DFT results

* Fe3La2Si6Y (space group C2/m), +3.38% shear strain between [100] and [010]: r2SCAN lowest optical phonon at the zone centre (negative if imaginary) 103.0 cm⁻¹
* LaPtSb (space group F-43m): LDA (remark: without LO-TO splitting) top optical phonon 158 cm⁻¹
* As2Na4Sr (space group R-3m): MACE-MPA-0 (machine-learned potential) lowest optical phonon at the zone centre (negative if imaginary) 75.06 cm⁻¹
* C3Ca4Ir2NPt2 (space group Fmmm): PET-OMat-S (machine-learned potential) energy of formation -0.37 eV per atom
* VRh3 (space group Pm-3m), -0.75% uniaxial strain along [111]: MACE-MPA-0 (machine-learned potential) (remark: without LO-TO splitting) top optical phonon 205 cm⁻¹
* infinite-layer BaCuO2: r2SCAN density 6.414 g/cm³, mean distance to the nearest neighbour 2.177 Å, lattice constant a 3.967 Å, lattice constant c 3.831 Å, mean distance from the Ba site to its 8 nearest neighbours 2.757 Å [experimental value: BaCuO2 (infinite-layer, P4/mmm): c = 4.08 Å (film, epitaxial on SrTiO3)]
* Al2As2GaP (space group I-4m2): PBEsol transverse speed of sound in a polycrystal 3.342 km/s, elastic Debye temperature 395.0 K
* P2TaV (space group Pmc21): PET-MAD-S 1.6 (machine-learned potential) lowest optical phonon at the zone centre (negative if imaginary) 130.2 cm⁻¹
* IrNi3Ru5 (space group P31m): PBEsol shear modulus (Hill average) 157.8 GPa, Young's modulus (Hill average) 402.4 GPa, elastic constant C11 559.1 GPa, elastic constant C12 211.9 GPa, elastic constant C13 144.4 GPa, elastic constant C33 563.6 GPa
* TaPt5 (space group Cmmm): HSE06 (remark: without LO-TO splitting) top optical phonon 182 cm⁻¹
* Ga2GeS (space group R-3m): HSE06 energy of formation -0.07 eV per atom
* CsK2TlCl4 (space group P2/m): HSE06 calculated smallest direct gap 5.196 eV
* CaPtN (space group P4/mmm): PBEsol lowest optical phonon at the zone centre (negative if imaginary) 140.7 cm⁻¹, resistivity from phonons at 300 K (in the basal plane) 34.10 μΩ cm, resistivity from phonons at 300 K (along c) 1.520 μΩ cm, electrons' mean free path at 300 K 28.72 nm
* Ga2SnZn2 (space group P-3m1): PET-OMat-S (machine-learned potential) volume 20.9 Å³ per atom
* CuP2Sc6 (space group P-62m): PET-OMat-S (machine-learned potential) energy of formation -0.72 eV per atom
* Li2Ga (space group Cmcm): LDA (VWN) density of states within about 0.2 eV of the Fermi level 0.237 states/eV per atom
* Ag2Nb3 (space group Fmmm): AM05 density of states within about 0.4 eV of the Fermi level 0.653 states/eV per atom
* AuBaGeSr (space group R3m), on the lattice of BaSrCuGe: r2SCAN resistivity at 300 K 47.6 μΩ cm
* AuInLaPt (space group R3m): SevenNet-l3i5 (machine-learned potential) lowest optical phonon at the zone centre (negative if imaginary) 42.77 cm⁻¹
* NbTiZn6Zr4 (space group I4/mmm): PBEsol density of states within about 0.4 eV of the Fermi level 0.683 states/eV per atom, highest zone-centre vibration of the computed cell 252.0 cm⁻¹
* Cd3Zn3S2Se4 (space group Cm): PBEsol (remark: doubtful) mean electronic relative permittivity 7.055, long-wavelength refractive index (mean over directions) 2.656
* CsCl-type InPd, +0.8% uniaxial strain along [110]: SevenNet-l3i5 (machine-learned potential) (remark: without LO-TO splitting) top optical phonon 126 cm⁻¹
* Cd2ClI5Mn (space group Cm), +1.5% uniaxial strain along [100]: HSE06 net moment 0.56 μB per atom
* HgNa2SSe3Sn (space group Cm): PBEsol volume 29.4 Å³ per atom
* Ag4AlY (space group F-43m): SevenNet-l3i5 (machine-learned potential) longitudinal speed of sound in a polycrystal 3.760 km/s, transverse speed of sound in a polycrystal 1.687 km/s, elastic Debye temperature 207.4 K
* Pt (space group R-3m): PET-OMat-S (machine-learned potential) (remark: without LO-TO splitting) top optical phonon 160 cm⁻¹
* AsScY (space group P4/nmm): PET-MAD-S 1.6 (machine-learned potential) volume 22.4 Å³ per atom
* Ca2PbSe4Sr (space group P2/m): r2SCAN mean distance from Se to its 6 nearest neighbours 3.046 Å
* AgSn2Te3 (space group Immm), +2% uniaxial strain along [010]: r2SCAN longest distance from Ag to its first shell of neighbours 3.140 Å, mean transverse strain -0.381 %
* CuMgP (space group F-43m): PBEsol (remark: doubtful) mean electronic relative permittivity 12.63, long-wavelength refractive index (mean over directions) 3.554
* CaF6Pb (space group Fm-3m), at 6 GPa: BLYP static permittivity 6.2
* AsBr4Cd4Sb3 (space group Cm): rVV10 energy of formation -0.54 eV per atom